We ran DFT-r2SCAN on the (01-18) Zr4PbC3 surface (space group R-3m, rhombohedral) and found that its workfunction is 3.52 eV.